When SrTeF6 in #2 is calculated with DFT-r2SCAN, the magnetic moment per atom is 0.00 μB/atom. When Sb2Se2S in R-3m is calculated with r2SCAN+rVV10, the density is 5.50 g/cc, the decomposition energy ΔE_d (compound minus competing phases) is 24 meV per atom and the E_coh is 3.09 eV per atom.